DFT results

At the a calculation of effective masses (r2SCAN on HSE06's structure, without spin-orbit coupling) level, orthorhombic Ba₂In₂O₅ (space group Ima2) (remark: or more) shows a hole mass in the heaviest direction of 50 mₑ.